Calculated properties

[HSE06@PBE] monoclinic Ga8PAs7 (space group Cm, no. 8), shear strain of +5.4% between the [001] and [010] directions: computed smallest direct gap = 0.714 eV
[WC] BiSbCl6, 2D slab: computed smallest direct gap = 2.909 eV
[PBE0@PBE] orthorhombic InAlPAs (space group Pmm2, no. 25), (001) biaxial strain, ε = +3%: computed smallest direct gap = 2.139 eV
[HSE06@PBE] monoclinic PbCd5S3Se3 (space group Cm, no. 8): computed smallest direct gap = 2.086 eV